{"formula": "nonpolar o-phase (Pbcn) HfO₂ (100) film with 6 layers of metal ions and vacuum on both sides", "case": "indexed on a 4.9 × 5.7 × 5.2 Å cell, at +1.5% biaxial strain, bare", "xc": "r²SCAN+rVV10", "remark": "not checked against measurements; the k-mesh can miss a band edge", "IP (average of both sides) [eV]": 7.79, "mean of the top- and bottom-surface EAs [eV]": 3.08, "calculated Eg (counting any surface states) [eV]": 4.70}
{"formula": "unsupported 4-cation-layer (110) slab cleaved from ferroelectric o-ZrO₂ (Pca21)", "case": "polar axis c, bare", "xc": "HSE06 on r²SCAN+rVV10 geometries", "remark": "this method missed its lab check; the k-mesh can miss a band edge", "bulk-referenced ionization potential (average of the two surfaces) [eV]": 6.81}